Q: What does PET-MAD-S 1.6+D3(BJ) (machine-learned potential) give for GaAl2As3 (P3m1) (+2.4% biaxial strain in the (0001) plane, other dimensions held) (remark: without LO-TO splitting)?
A: The highest zone-center phonon frequency is 371 cm⁻¹.

Q: What does DFT-LDA give for BaTiO2S (Pm) (remark: without LO-TO splitting)?
A: The highest zone-center phonon frequency is 756 cm⁻¹.